PBEsol predicts that Bi on the Sb site (Bi(Sb)) (site 3 of 3) in AsIn6P2Sb3 [Pm, no. 6] (substituted fraction x = 1/6) has a computed ε(lowest unoccupied) − ε(highest occupied) of 0.000 eV.
r2SCAN gives neutral interstitial B (B(i)) in Mg4Zn3 [R-3, no. 148] (in the zinc-rich limit, using a cell of 28 atoms) (remark: doubtful) a formation energy E_f of 1.70 eV.
r²SCAN+rVV10 predicts that SiTe (silicon monotelluride) [R-3m, no. 166] has an atomic volume of 25.7 Å^3/atom.
HSE06 predicts that the (110) surface plane of AuPt2Zn3 [P4/mmm, no. 123] (thickness t = 6.0 Å) has a mean density of states in a window of roughly ±0.2 eV centred on EF of 0.271 states/eV per atom.
PBEsol+DMFT predicts that In on the Si site (In(Si)) in D03 triiron silicide (with 12.5% indium) has a largest local d moment surviving at long times in the paramagnet of 2.335 μ_B and a maximum instantaneous local moment of a d shell of 2.602 μ_B.
rVV10 gives Ge substituting for N in PNF2 [Cmc21] (1 in 8) a total magnetization of the cell of 1 μ_B and a maximum local spin moment of 0.292 μ_B.
r2SCAN gives Pb on the Bi site (Pb(Bi)) in Bi4Sc5Sn [I4/m, no. 87] (substituted fraction x = 1/12) a substitutional energy of 1.07 eV.
HSEsol predicts that BaCrO4Sr [P2_1/m, no. 11] has a computed VBM–CBM gap of 3.21 eV.
HSE06 gives the (110) surface of WFe5Al4 [P4/mmm] (8.1 Å film) (remark: doubtful: it includes the strain energy of another functional's geometry) a surface energy of 1.61 J m⁻².
TM gives the (10-10) surface plane of Ga3Mg3Pd2Pt [P-62m, no. 189] (thickness t = 18.0 Å) a computed VBM–CBM gap of 0.00 eV.
r2SCAN predicts that the (11-20) surface plane of ilmenite nickel titanate (thickness t = 7.5 Å) (remark: not the ground state) has a surface energy of 1.58 J m⁻².
PET-OMat-S (machine-learned potential) predicts that Bi2Ti [Fddd, no. 70] has an atomic volume of 24.6 Å^3/atom.
r²SCAN+SOC gives the (001) surface plane of N3Sc2Zr2 [C2/m, no. 12] (thickness t = 10.9 Å) a work function of 3.48 eV.
HISS gives the (001) surface plane of AlNi4 [I4/m, no. 87] (thickness t = 7.1 Å) a computed VBM–CBM gap of 0.00 eV.
r²SCAN+SOC gives the (101) surface plane of Mg5Pt3 [I4/mcm, no. 140] (thickness t = 11.7 Å) (remark: doubtful: it includes the strain energy of another functional's geometry) a surface energy of 1.13 J m⁻².
PBEsol+DMFT gives MnSi3Sn3V2 [C2, no. 5] a computed VBM–CBM gap of 0.00 eV.
PET-OMAD-S (machine-learned potential) gives Al substituting for Ga in V4NiGaC2 [P-6m2] (1 in 4) a substitutional energy of 0.04 eV.
LDA predicts that a sheet of Hf2ZrS4Se2 [Cm] (2 layers) has a computed VBM–CBM gap of 0.68 eV.
PBEsol predicts that the (100) surface plane of BeCd3Te4 [I-42m, no. 121] (thickness t = 15.7 Å) has a conduction band minimum below the vacuum level of 4.73 eV.
PBEsol predicts that Mg substituting for Fe in Fr2NaFeCl6 [Fm-3m] (1 in 4) has a total magnetization of the cell of 14 μ_B and a maximum local spin moment of 3.699 μ_B.
r2SCAN gives Pb substituting for Ta in Ta2GaC MAX phase [P63/mmc] (1 in 16) a substitutional energy of 5.26 eV.
PBEsol+U gives AgBr3Mn [C2/m, no. 12] a maximum local spin moment of 4.594 μ_B.
HSE06+D3(BJ) predicts that a free-standing 2D crystal of HfS3Te3Zr2 [P1, no. 1] (2 ML) has an IP of 5.19 eV.
r2SCAN predicts that the (100) surface plane of NaNiO2 (sodium nickel oxide) [Pmmn, no. 59] (thickness t = 7.0 Å) has a nearest-neighbor distance averaged over all atoms of 1.945 Å, a z_max − z_min of the slab's atomic positions of 5.810 Å and a minimum nearest-neighbour distance of 1.741 Å.